rev-vdW-DF2 gives the neutral S vacancy (V_S) (site 2 of 3) in Sn2S3Te (P3m1, #156) (24-atom cell, from the pure elements) (remark: doubtful: it includes the strain energy of another functional's geometry) a formation energy E_f of 1.1 eV.
PBE+D3 predicts that neutral H in an interstitial position (H_i) in hexagonal ZnTe (P63mc, #186) (36-atom cell, Te-rich) (remark: doubtful: it includes the strain energy of another functional's geometry) has a formation energy E_f of 2.0 eV.
MACE-MPA-0+D3(BJ) (machine-learned potential) gives neutral Sb on the As site (Sb_As) in In2AsSb (P3m1, #156) (36-atom cell, from the pure elements) a formation energy E_f of 0.2 eV.
PBE+D3(BJ) predicts that a neutral S-on-Te antisite (site 3 of 3) in Ga4Te3S (P3m1) (under -2% of biaxial strain in the (0001) plane, 32-atom cell, from the pure elements) has a formation energy E_f of -0.9 eV.